Computed values

r²SCAN+rVV10 with HSE06 band edges predicts that Sb2AsS2 (20-1) grown on SiGe (110) has a valence-band edge of Sb2AsS2 above that of SiGe of 0.41 eV and a conduction-band edge of Sb2AsS2 above that of SiGe of 0.01 eV.
r²SCAN+rVV10 with HSE06 band edges predicts that SiC (111)B (F-43m) grown on hexagonal MoTe2 (0001) has a valence-band edge of SiC above that of MoTe2 of -0.06 eV and a conduction-band edge of SiC above that of MoTe2 of 0.96 eV.
r²SCAN+rVV10 gives Cmcm ZrTe5(010) on P63/mcm Zr5Ge3(0001) an ideal work of separation of 2.19 J/m², a smallest cross-interface atomic separation of 2.83 Å and a junction contact potential of 1.61 eV.
dielectric-dependent PBE0 predicts that a-Mg0.8Al0.2O1.1 on 4H-SiC (remark: a learned potential made the glass) has a computed forbidden gap width of the dielectric of 6.066 eV.
r²SCAN gives a largely disordered Tc3Pb electrode on a-Al2O3, with 4.5 O/nm² at the interface (remark: a learned potential made the glass) a Φm,vac (separated metal slab) of 4.488 eV.
r²SCAN gives a MgY contact to ZnO (10-10) an interface energy of -4.22 J/m².
r²SCAN with HSE06 band edges gives a ScB2 contact to CdZnTe2 (001) (remark: this method failed its lab check) a Schottky barrier height for electrons of 0.84 eV and a Schottky barrier height for holes of 0.63 eV.
r²SCAN with HSE06 band edges gives a Mn3Ni electrode on a-HfO2 (remark: a learned potential made the glass; doubtful) a Schottky barrier height for holes of 3.683 eV.
r²SCAN+rVV10 predicts that a film of BaZrO3 (100) on RuAl (100) (remark: an idealized interface; this method failed its lab check) has an inverse interfacial capacitance density in the optical limit of -2.0 m²/F and an added EOT (electronic response only) of -0.7 Å.
r²SCAN+rVV10 with HSE06 band edges gives hexagonal GaN (10-10) with a bcc W (100) overlayer (remark: this method failed a lab check: a barrier's change between two metals on one substrate) a Schottky barrier height for electrons of 1.15 eV and a Schottky barrier height for holes of 2.05 eV. As measured, W on GaN has a Schottky barrier for electrons of 0.8 eV.
r²SCAN+rVV10 gives a film of GeAsSe (001) on ZnSiN2 (010) an ideal work of separation of 0.65 J/m², a smallest cross-interface atomic separation of 2.55 Å and an interface dipole of -1.01 eV.
dielectric-dependent PBE0 predicts that a-La0.5Si0.5O1.5N0.17 on Si (remark: a learned potential made the glass; this method failed its lab check) has a computed forbidden gap width of the dielectric of 5.718 eV.
r²SCAN predicts that a CoAs contact to 4H-SiC (0001) has an interface energy of 1.39 J/m².
r²SCAN+rVV10 with HSE06 band edges predicts that Pa-3 PdSb2(110) on Immm RbO(011) (remark: this method failed a lab check: a barrier's change between two metals on one substrate) has a Schottky barrier height for electrons of 2.65 eV and a Schottky barrier height for holes of 0.84 eV.
r²SCAN+rVV10 predicts that a film of SnSe2 (0001) on KErS2 (0001) has an ideal work of separation of 0.43 J/m², a smallest cross-interface atomic separation of 3.48 Å and an interface dipole of 3.51 eV.
a dielectric-dependent hybrid with spin–orbit coupling predicts that CaHf0.5Ti0.5O3/YAl0.5Lu0.5O3 on SrTiO3(001) (remark: this method failed a lab check: barrier for electrons) has a conduction-band edge of YAl0.5Lu0.5O3 above that of CaHf0.5Ti0.5O3 of 2.674 eV.
r²SCAN gives a MgB2 contact to Si (110) an interface energy of 0.75 J/m².
r²SCAN+rVV10 with HSE06 band edges gives CuGaS2 (110) grown on YAlO3 (100) a valence-band edge of CuGaS2 above that of YAlO3 of 3.17 eV and a conduction-band edge of CuGaS2 above that of YAlO3 of -2.00 eV.
r²SCAN+rVV10 predicts that a film of HfSi2 (021) on BaAg2 (011) has an ideal work of separation of 1.52 J/m², a smallest cross-interface atomic separation of 2.49 Å and a junction contact potential of 2.51 eV.
r²SCAN+rVV10 predicts that a W (110) coating on pseudobrookite-structured Ta3N5 (110) has an interfacial distance of 1.63 Å.
r²SCAN+rVV10 gives Sb(0001) on Mo-ended Mo3Si(001) (A15 structure) an ideal work of separation of 2.20 J/m², an adhesion work (no more than twice the surface energy of the metal) of 0.60 J/m², an equilibrium contact angle of 0 ° and an interfacial distance of 1.26 Å.
r²SCAN gives a V3Pt contact to N-terminated diamond (001) an interface energy of 1.82 J/m².
r²SCAN+rVV10 with HSE06 band edges gives InGaSb2 (001) [zincblende (100)] grown on CaS (100) a valence-band edge of InGaSb2 above that of CaS of 2.24 eV and a conduction-band edge of InGaSb2 above that of CaS of -1.04 eV.
r²SCAN with HSE06 band edges gives YC2 on BP(001) (remark: this method failed its lab check) a Schottky barrier height for electrons of 0.80 eV and a Schottky barrier height for holes of 1.15 eV.